First-principles data

Co8Y3 (Im-3m) by DFT-r2SCAN -> mean Bader charge on yttrium atoms 1.46 e, mean Bader charge on cobalt atoms -0.52 e
PbBa2SbAs (P2_1/m) by r²SCAN+rVV10 -> mean Bader charge on barium atoms 1.29 e, mean Bader charge on lead atoms -0.08 e, mean Bader charge on antimony atoms -0.99 e, mean Bader charge on arsenic atoms -1.52 e
KSbO2 (C2/c) by DFT-r2SCAN -> mean Bader charge on potassium atoms 0.85 e, mean Bader charge on antimony atoms 1.81 e, mean Bader charge on oxygen atoms -1.33 e
VNiGa2 (P4/mmm) by DFT-r2SCAN -> mean Bader charge on vanadium atoms 0.89 e, mean Bader charge on nickel atoms -0.53 e, mean Bader charge on gallium atoms -0.18 e
Zr3Pd4Bi2Sb2 (I-42m) by DFT-r2SCAN -> mean Bader charge on zirconium atoms 1.67 e, mean Bader charge on palladium atoms -0.99 e, mean Bader charge on bismuth atoms -0.18 e, mean Bader charge on antimony atoms -0.34 e
InRu2Sc8 (Imm2) by DFT-r2SCAN -> mean Bader charge on scandium atoms 1.27 e, mean Bader charge on ruthenium atoms -3.75 e, mean Bader charge on indium atoms -2.66 e
La2Sb (I4/mmm) by r²SCAN+rVV10 -> mean Bader charge on lanthanum atoms 0.92 e, mean Bader charge on antimony atoms -1.84 e
Y2OSe2 (Pnma) by DFT-r2SCAN -> mean Bader charge on yttrium atoms 2.07 e, mean Bader charge on oxygen atoms -1.43 e, mean Bader charge on selenium atoms -1.36 e